Computed values

Compound, Space group, Case, Method, Result
Au3In2Ag, C2/m, at 4 GPa, DFT-PBEsol, density of states within about 0.2 eV of the Fermi energy 0.276 states/eV per atom
LaZrFe4Si4, C2/m, -, DFT-PBEsol, density of states within about 0.2 eV of the Fermi energy 0.798 states/eV per atom
Ti4Si3Ge, P2/m, -, optB88-vdW, density of states within about 0.2 eV of the Fermi energy 0.511 states/eV per atom
Sr2RuNbO6, I4/m, "+1.5% biaxial strain in the (001) plane, other dimensions held", PBEsol+D3(BJ)-ATM, density of states within about 0.2 eV of the Fermi energy 0.335 states/eV per atom; spin polarization near the Fermi level -71.73 %; largest local magnetic moment (spin contribution) 0.571 Bohr magnetons; strain energy per atom 7.381 meV/atom; average in-plane stress (σ_xx + σ_yy)/2 (tensile > 0) 6.191 GPa